{"compound": "BaIn2Ge2", "space_group": "P-3m1", "method": "r2SCAN+rVV10", "bulk modulus [GPa]": 49}
{"compound": "cubic ZrOS", "method": "r2SCAN+rVV10", "bulk modulus [GPa]": 147}
{"compound": "orthorhombic Sm₅Pt₂Te₂", "space_group": "Cmcm", "method": "r2SCAN", "bulk modulus [GPa]": 61}
{"compound": "rhombohedral ordered Mg₀.₈Cd₀.₂Se", "space_group": "R3m", "method": "r2SCAN+rVV10", "bulk modulus [GPa]": 51}